DFT results

Compound; Case; Method; Remark; Result
CCHCHCHCHC* on O-precovered Ir(111), 5.8 O nm⁻²; slab area 1.03 × 10⁻¹⁴ cm² per cell; r²SCAN+rVV10//rev-vdW-DF2; the same calculation in rev-vdW-DF2 missed its lab check on clean surfaces; "ΔE_form (ref. CH4(g) and H2(g)) 7.15 eV; shift in adsorption energy vs. the clean surface (positive if weaker) 1.39 eV"
self-trapped holes (peroxide, charge state +2) in amorphous In-Ga-O (In:Ga = 1:1); localized within a few Å of an O site at the valence band maximum, originally coordinated by one Ga (1.87 Å) and two In (2.04, 2.23 Å), Fermi level at the CBM, referenced to the defect-free film; r2SCAN meta-GGA; "a learned potential made the glass; not checked against measurements, and a related check on crystals missed; one site in one model"; defect formation energy E^f[X^q] for q = +2 1.91 eV